Compound, Symmetry, Theory, Remark, Excess enthalpy over a mechanical mixture of P4/mmm Mg₃Pt₂Au and P4/mmm Cd₃Pt₂Au [meV/atom]
Mg₅CdPt₄Au₂, I4/mmm, rev-vdW-DF2, doubtful: it includes the strain energy of another functional's geometry, 4.312